DFT results

We ran RPBE on L12 Pt$_3$Sc in Pm$\bar{3}$m and found that its density of states within about 0.2 eV of the Fermi level is 0.670 states/eV per atom and its mean Fermi velocity is 3.936 10⁵ m/s.
When B2 ruthenium aluminide is calculated with WC+SOC, the density of states within about 0.2 eV of the Fermi level is 0.764 states/eV per atom and the mean Fermi velocity is 5.628 10⁵ m/s.
When RhCu in P3m1 (on the lattice of AlCu) is calculated with r²SCAN, the density of states within about 0.2 eV of the Fermi level is 1.136 states/eV per atom, the mean Fermi velocity is 3.118 10⁵ m/s, the Drude plasma energy (mean over directions) is 5.683 eV, the Drude plasma energy (in the basal plane) is 6.064 eV, the Drude plasma energy (along c) is 4.834 eV and the resistivity times mean free path, ρλ (mean over directions) is 7.177 10⁻¹⁶ Ω m².
When intermetallic PtCu$_2$ in Fd$\bar{3}$m is calculated with GGA-PBE, the density of states within about 0.2 eV of the Fermi level is 0.355 states/eV per atom.
We ran r²SCAN on famatinite (Cu$_3$S$_4$Sb) and found that its density of states within about 0.2 eV of the Fermi level is 0.139 states/eV per atom.
We ran GGA-PBEsol on intermetallic TiRuAgGa in I$\bar{4}$m2 and found that its density of states within about 0.2 eV of the Fermi level is 0.612 states/eV per atom, its mean Fermi velocity is 3.733 10⁵ m/s, its shear modulus (Hill average) is 34.32 GPa, its Young's modulus (Hill average) is 96.70 GPa, its elastic constant C11 is 207.3 GPa and its elastic constant C12 is 197.0 GPa.
We ran GGA-PBE on rocksalt scandium monosulfide (P = 7.5 GPa) and found that its density of states within about 0.2 eV of the Fermi level is 0.467 states/eV per atom and its mean Fermi velocity is 7.947 10⁵ m/s.
We ran r²SCAN on osmium in P6$_3$/mmc ((0001) in-plane biaxial strain of -0.8%) and found that its density of states within about 0.2 eV of the Fermi level is 0.565 states/eV per atom, its mean Fermi velocity is 8.337 10⁵ m/s, its energy relative to the unstrained cell is 5.193 meV/atom and its mean in-plane stress, positive in tension is -7.736 GPa.